DFT results

Be2Ge2AsP3 (space group C2), P vacancy, site 2b at 0 0.78 0.5 by DD-RSH-CAM => transition level above valence band (+1/0) 0.68 eV, transition level below conduction band (+1/0) 0.84 eV, transition level above valence band (0/-1) 1.05 eV, transition level below conduction band (0/-1) 0.47 eV